perturbation theory (r2SCAN) run on monoclinic Ge2S2Te (space group Cc), temperature: 600, bands: hse06, carriers: holes, doping: 19 finished: electronic dielectric constant supplied to AMSET = 6.4
HSE06 run on tetragonal Al3CuP2Se2 (space group P-4m2) finished: HSE06 Fermi surface complexity factor for electrons = 3.3, me* (HSE06, lightest direction) = 0.30 m₀, me* (HSE06, heaviest direction) = 20.1 m₀, HSE06 minimum direct CB1–CB2 splitting near the CBM = 0.00 eV, assured HSE06 conduction-band complexity factor = 3.2, assured conduction-band density of states effective mass at the HSE06 level = 0.96 m₀
r2SCAN run on hexagonal Al3NZr5 (space group P63/mcm), (10-12)-oriented surface finished: specific surface energy = 1.86 J/m^2
r2SCAN run on orthorhombic CuGaGeLa (space group Cmcm) finished: lowest principal value of ρe-ph at 300 K from r2SCAN with any correction for spin-orbit interaction = 25.00 μΩ cm
r2SCAN+rVV10 run on hexagonal BrHSSr (space group P63mc) finished: computed Eg = 4.49 eV
r2SCAN run on CaSeO3 (space group R-3) finished: shear modulus G = 18 GPa, Young's modulus E = 47 GPa
r2SCAN, intrinsic part, bands filled at 300 K run on hexagonal LaPdTl (space group P-62m) finished: r²SCAN intrinsic SHC for a spin current polarized along its flow direction = 238 ħ/e S/cm, spin-Hall conductivity (SHC) at the r²SCAN level = 144 ħ/e S/cm
Slack's formula on r2SCAN's elastic constants run on rhombohedral Al4As4CdS (space group R3m) finished: lattice thermal conductivity estimated with the Slack equation at 300 K = 6.2 W m⁻¹ K⁻¹
r2SCAN run on monoclinic Ag2HgS3SnTe (space group Cm), (010)-oriented surface finished: specific surface energy = 0.32 J/m^2
HSE06 run on cubic SiTi (space group Fm-3m) finished: computed Eg = 0.00 eV [experiment: SiTi (Pnma): band gap 0 eV (metallic, no gap)]
r2SCAN run on orthorhombic CO2Sc3 (space group Immm), (010)-oriented surface finished: specific surface energy = 1.35 J/m^2
r2SCAN+rVV10 run on rhombohedral InSbSe2 (space group R-3m) finished: computed Eg = 0.00 eV
HSE06, on the structure from r2SCAN+U run on α-CuI2O6 finished: HSE06 electronic dielectric constant = 3.90
PBEsol, from the optical spectrum run on TaNbC2 (space group R-3m), wavelength: 555, thickness: 200 finished: ħω_p (Drude) = 7.28 eV
r2SCANh run on AlTa2O6 (space group P21/c) finished: net spin moment = 0.00 Bohr magnetons per atom
r2SCAN run on orthorhombic Co3GdSi2 (space group Imma) finished: average volume per atom = 13.4 Å³/atom
r2SCAN run on Pa3Ru7P4 (space group C2/m), (112) surface finished: electron work function = 4.00 eV
r2SCAN+rVV10 run on pyrochlore Ce2La2O7 finished: net spin moment = 0.00 Bohr magnetons per atom
r2SCAN run on NbNi5Cu2 (space group I4/mmm) finished: incompressibility = 208 GPa
r2SCAN+rVV10 run on Ti3NbAl2 (space group P-3m1) finished: net spin moment = 0.00 Bohr magnetons per atom
r2SCAN, for the best-conducting or the mean polarisation run on Ca2Pd2Cu (space group Immm) finished: lowest plasmon energy ħω_p (highest-conductivity or averaged polarization) = 7.43 eV
r2SCAN run on L12 Ni3Si finished: r2SCAN electron-phonon resistivity at 300 K in the lowest-resistivity direction = 36.36 μΩ cm, maximum-to-minimum directional resistivity ratio from the r²SCAN functional = 1.00, electrical resistivity due to phonon scattering at 77 K, calculated with Ziman's formula and the r2SCAN functional = 5.07 μΩ cm, r2SCAN phonon-limited TCR at 300 K = 0.375 % per K, Drude relaxation time at 300 K (r2SCAN) = 34.7 fs, r2SCAN plasma frequency = 1.97 eV
r2SCAN run on orthorhombic HgLa3O2 (space group Immm), (011)-oriented surface finished: specific surface energy = 0.77 J/m^2
r2SCAN run on tetragonal N2TaZr (space group P4/mmm) finished: polarised reflectance contrast ΔR at 633 nm = 4 points, red-green coordinate a* minus yellow-blue coordinate b* = -7.4